First-principles data

Crystal	Case	Method	Remark	Equilibrium charge state for EF = E_VBM of a-Al2O3 [e]	Charge state of lowest formation energy at the conduction band minimum of amorphous Al2O3 [e]
a-Al2O3/a-SiO2 interface with a nearby oxygen vacancy	3.1 Å into the amorphous SiO2 from interface 1, at a site bonded to 2 Si	HSE06	one site in one model; shallow levels aren't counted; includes a wider rearrangement of the stack	2	0.00